tin(IV) sulfate [Pa-3] by HSE06 -> mean atomic volume 11.8 Å³ per atom
Rh4FeMn2Sb [Pmmn] by r²SCAN -> magnetization M 1.87 μB/atom
In2Ta3S6 [P-62m] by r2SCAN+rVV10 -> formation energy per atom -1.07 eV per atom
W2TeSe3 [R3m] by HSE06 -> calculated E_g 1.66 eV
InBiBa2S5 [Pnma] by r2SCAN+rVV10 -> formation energy per atom -1.47 eV per atom
Mo4Cs5SbO16 [P-1] by r²SCAN -> bulk modulus K 23 GPa
Rb2Cd2AsI3 [P-4m2] by HSE06 -> calculated minimum vertical gap between the valence and conduction bands 2.18 eV, calculated E_g^SOC 1.94 eV
Ta3Nb2O11Cl2 [Amm2] by r2SCAN+D4 -> magnetization M 0.00 μB/atom
Nb4Ca3O12F2 [C2/c] by r²SCAN -> bulk modulus K 109 GPa
layered MnLi2O3 by r2SCAN+rVV10 -> mass per unit volume 4.00 g/cm³, E_compound − E_competing phases -86 meV per atom, energy of cohesion 4.84 eV per atom; vs measured: density = 3.9 g/cm³ (monoclinic)
RbSi5P3 [Pmmn] by r2SCAN+rVV10 -> mass per unit volume 2.60 g/cm³, E_compound − E_competing phases 15 meV per atom, energy of cohesion 4.24 eV per atom
AuRbSe3 [C2/c] by r2SCAN+rVV10 -> bulk modulus K 20 GPa
ordered Mg0.25Cd0.25Zn0.5Se [R3m] by HSE06 -> calculated minimum vertical gap between the valence and conduction bands 2.03 eV, calculated E_g^SOC 1.89 eV
YNdGe2 [Pmn2_1] by r²SCAN (remark: 4f levels left out) -> calculated E_g 0.00 eV
Li4Sc3Zr7Co8Cu3Sn6Sb4 [Cm] by r²SCAN -> bulk modulus K 123 GPa
tellurium trioxide [P4_2/nmc] by r²SCAN -> magnetization M 0.00 μB/atom